First-principles data

| formula | case | theory | remark | out-of-plane IR intensity per cell [km/mol] |
|---|---|---|---|---|
| α-cristobalite SiO2(101) with 4.9 single silanols per nm² | band of the bend of OH bonded to Si (mixed with the Si-O stretch of OH bonded to Si; motion of the slab's own bonds; the higher in wavenumber of 2 such; 4 modes per cell) at the reacting site before the step O-SiMe3* + BCl3 → O-BCl2* + SiMe3Cl (earlier: SiMe3(NMe2) binds at O-H and loses NMe2 as HNMe2), 1.6 nm² cell | GGA-PBEsol | not checked against measurements | 47 |